DFT results

Formula & Space group & Method & Density [g/cm^3] & Formation energy ΔEcp relative to the most competing phases [meV/atom] & Energy of cohesion [eV/atom] & Density of states at the Fermi energy [per eV per atom] \\
\hline
K₂Na₆PdGa & P4/nmm & r2SCAN meta-GGA & 1.67 & 22 & 1.63 & 0.46 \\